DFT results

B1 barium oxide by AFQMC -> cohesive energy (E_coh) 5.107 eV atom⁻¹ [lab value: cohesive energy = 235 kcal/mol (six-coordinate structure)]
Cs2GeBr6(110) surface (#225), 7.5 Å film by PBEsol+D3 -> calculated bandgap energy 1.37 eV
NiSb2O6 (P42/mnm), (100) surface, 4.7 Å film by DFT (PBEsol) -> net spin moment 0.22 μB per atom
ReMn3O6(010) surface (#14), 5.2 Å film by r2SCAN+rVV10 (remark: not the ground state) -> net spin moment 1.40 μB per atom
PdCo2Sc3(110) surface (#123), 4.4 Å film by DFT (r2SCAN) -> surface formation energy 1.66 J/m^2
CoMnTiGe(110) surface (#216), 8.1 Å film by optPBE-vdW -> maximum spin magnetic moment on a single atom 2.606 Bohr magnetons
V2Pd3 (I4/mmm) by MEAM (force field) -> compression modulus 215 GPa
Os3YB2 (#191), neutral Os antisite on the Y site (Os_Y), 36-atom cell by r2SCAN+SOC -> electronic density of states near the Fermi level (within about 0.4 eV) 0.522 states/eV per atom